{"compound": "gas-phase reaction HfCpCl3 + Si(OH)2(OSiH3)2 → Hf(OSi(OH)(OSiH3)2)Cl3 + CpH", "system": "second reactant: a molecular model of a geminal silanol; surface modeled: silica", "method": "ωB97X-D3(BJ)", "remark": "another of the model's groups binds in the highest saddle, which may lie too low", "singlet TS entropy relative to isolated reactants (T = 298 K, p = 1 bar) [J/(mol K)]": -236.6, "change in zero-point energy on going from the free reactants to the singlet transition state [kJ/mol]": -8.8}